{"compound": "diamond cubic Si", "system": "interstitial C, charge -1, spin 1/2, about Cs symmetry, nucleus: Si with 4 Si at 2.36 to 2.44 Å, 5.72 Å from the atom with the most spin", "method": "r2SCAN on HSE06 geometries", "remark": "the isotropic part lacks core polarization", "isotropic ²⁹Si hyperfine parameter A_iso [MHz]": -75.9, "b(²⁹Si) (A∥ = a + 2b) [MHz]": -3.95}
{"compound": "zincblende SiC", "system": "missing Si atom paired with interstitial H, 3C polytype, charge -1, spin 1, about C3v symmetry, nucleus: Si with 4 C at 1.83 to 1.91 Å, 1.83 Å from the atom with the most spin, mean of 6 alike", "method": "DD-PBE0 on HSE06 geometries", "remark": "the isotropic part lacks core polarization", "isotropic ²⁹Si hyperfine parameter A_iso [MHz]": 10.0, "b(²⁹Si) (A∥ = a + 2b) [MHz]": -0.45}
{"compound": "α-quartz SiO2", "space_group": "P3221", "system": "Re on Si's site, charge -1, spin 2, about C2 symmetry, nucleus: Si with 4 O at 1.57 to 1.63 Å, 3.31 Å from the atom with the most spin, mean of 2 alike", "method": "DD-PBE0 on HSE06 geometries", "remark": "the ground state is unsure; the isotropic part lacks core polarization", "isotropic ²⁹Si hyperfine parameter A_iso [MHz]": -7.03, "b(²⁹Si) (A∥ = a + 2b) [MHz]": -0.67}